r2SCAN+D3(BJ) predicts that the (11-20) surface of Cs2Y2S3Te [P3m1] (4.1 Å film) has a conduction band minimum below the vacuum level of 2.1 eV.

DFT-LDA gives Zr₂VNi₃ [R3̄m] a density of states N(E) averaged over approximately EF ± 0.4 eV of 1.256 states/eV per atom.

PBEsol+D3 gives a neutral Se-on-P antisite in AlPSe3 [C2/m] (30-atom cell, from the pure elements) (remark: doubtful: it includes the strain energy of another functional's geometry) a formation enthalpy of 0.9 eV.

HSE06 hybrid DFT predicts that the Cu₂CdGeSSe₃ (010) surface [Cm] (12.0 Å thick layer) has a theoretical minimum vertical band gap of 1.632 eV.